Calculated properties

We ran r2SCAN on the (212) tetragonal Al₃Fe surface (P4₂/mnm) (spin polarisation off) (remark: may be polar) and found that its surface energy is 1.96 J/m².